When the (0001) surface of Ir2ZnSi2 (P-3m1) (5.5 Å film) is calculated with PBE, the mean distance to the nearest neighbour is 2.425 Å, the distance between the film's outermost nuclei is 3.331 Å and the shortest distance between two atoms is 2.401 Å.
We ran PBE on the (112̄0) surface plane of AuInSn (P3m1, No. 156) (thickness t = 7.5 Å) and found that its mean distance to the nearest neighbour is 2.784 Å, its distance between the film's outermost nuclei is 5.541 Å and its shortest distance between two atoms is 2.772 Å.
When a nanosheet of WSSe (R3m, No. 160) (number of layers: 3) is calculated with PBE+D3(BJ), the mean distance to the nearest neighbour is 2.453 Å, the height between the outermost atoms is 15.66 Å and the mean spacing of the layers is 6.200 Å.
When the (110) surface plane of CeS (Fm3̄m, No. 225) (thickness t = 5.9 Å) is calculated with PBEsol, the mean distance to the nearest neighbour is 2.740 Å, the distance between the film's outermost nuclei is 4.060 Å and the shortest distance between two atoms is 2.675 Å.